Simulation summary

Formula & Symmetry & Case & Theory & Remark & Result \\
\hline
orthorhombic CaGa2Sn intermetallic & Pnma, #62 & (001) face, 11.3 Å thick film & PBEsol & - & calculated band gap 0.00 eV \\
trigonal CoCu3Al6 intermetallic & P3m1, #156 & (11-20) face, 4.1 Å thick film & HSE06 & doubtful: it includes the strain energy of another functional's geometry & surface energy σ 1.43 J m-2 \\
orthorhombic NiO3Y (100) & - & 5.5 Å thick film & PBEsol & - & largest atomic spin magnetic moment 0.646 Bohr magnetons \\
Y5CuTe4 & I4/m & (110) surface, 20.1 Å film & HSE06 & - & calculated band gap 0.00 eV \\
trigonal S2Se2VZr & P-3m1, #164 & As on the Se site (As_Se), 25% As doping & PBEsol & - & N(E) within ~0.4 eV of EF 0.477 states/eV per atom; spin polarization around the Fermi energy 26.05 %; total magnetic moment per cell 1.032 Bohr magnetons; largest atomic spin magnetic moment 1.080 Bohr magnetons \\
orthorhombic Ca2RuIrSn4 intermetallic & Amm2, #38 & Sr on the Ca site (Sr_Ca) (next to 3 Ir and 10 Sn), 1-in-8 replacement & r2SCAN+SOC & - & substitutional energy 0.18 eV \\
AlC3Ta4 MAX phase & - & O on the C site (O_C) (site 2 of 2), 4.17% O doping & HSE06 & - & N(E) within ~0.4 eV of EF 0.275 states/eV per atom \\
CuMoO4-III & P-1 & (001) surface, 5.8 Å film & HSE06 & not the ground state; doubtful: two programs disagree under PBEsol & magnetization M 0.17 μ_B/atom \\